Calculated properties

crystal; system; method; saddle-point distance R(Ge···Si) of the bond formed in the reaction [Å]; Si–Si separation in the transition state (bond formed in the reaction) [Å]; TS bond length of the scissile Ge-Si bond [Å]; lower bound on the imaginary frequency of the transition state [cm⁻¹]
Si(001) 2x1 (rest of the surface covered with Cl); reaction GeH3SiH3(g) → GeH3* + SiH3* (dissociative adsorption) at the two atoms of one dimer (bare Si and bare Si), slab area 2.36 nm² per cell; r²SCAN+rVV10; 2.63; 2.97; 2.58; 317